TiPt2S5Se (space group P3m1) / LDA / calculated bandgap energy 0.00 eV